monoclinic CuAgS4 (P2/c) by r2SCAN → shear modulus μ 19.1 GPa, modulus of elasticity in tension 50.2 GPa, Poisson's ratio 0.31, crystallographic density Dx 4.27 g/cm3, modulus of hydrostatic compression 41.3 GPa, A^U 1.2
tetragonal IrLaPO (P4/nmm) by r2SCAN → Vzz at the O nucleus 1.31 ×10²¹ V/m², electric field gradient asymmetry η at the oxygen nucleus 0.00, unsigned quadrupole coupling constant (QCC) of O 0.810 MHz, highest nuclear quadrupole resonance frequency of oxygen 0.243 MHz
monoclinic C12H8CoN4O2 (P2_1/c) by r2SCAN+rVV10 → mh* normal to the bc plane 11 m_0
rhombohedral Zn3Hf (R-3m) by r2SCAN → Bader volume averaged over Hf sites 14.9 Å3, Bader volume averaged over Zn sites 16.0 Å3